Formula & Space group & Method & net magnetization [μ_B/atom] \\
\hline
magnesium dibromide & P3̄m1, #164 & r²SCAN+rVV10 & 0.00 \\
CaPt₅ & P6/mmm, #191 & DFT (r2SCAN) & 0.00 \\
Ti₂IrGa₂ & I4/mmm, #139 & DFT (r2SCAN) & 0.00 \\
Y2C2Te & Pnma & r²SCAN+rVV10 & 0.00 \\
Cu₂CdSnSe₃S & Cm, #8 & r²SCAN+rVV10 & 0.00 \\
bismuthinite (Bi2S3) & Pnma & r²SCAN+rVV10 & 0.00 \\
Lu₃RuC & P4/mmm, #123 & DFT (r2SCAN) & 0.00 \\
Ba3O2Te & Cmcm & r²SCAN+rVV10 & 0.00 \\